transition-state theory on r2SCAN+rVV10 (no better than guessing on published processes) predicts that the initial uptake of bis(cyclopentadienyl)ruthenium with no inhibitor on O(0.5 ML, 3-fold hollow, 2×1)/W(110) versus a-SiO2 with 4.1 OH/nm² (precursor gas at 10 Pa) (remark: this method missed its lab check on sticking probabilities; first steps on ideal surfaces, not a film's selectivity; one patch of a glass that a learned potential made; the slab has a lower form; this approach missed its lab check on selectivity; uptake on O-covered W may be too high) has a decimal logarithm of the uptake-rate ratio O-covered W : SiO2 at 150 °C of 16.4, a decimal logarithm of the uptake-rate ratio O-covered W : SiO2 at 250 °C of 12.4 and a decimal logarithm of the uptake-rate ratio O-covered W : SiO2 at 350 °C of 9.7.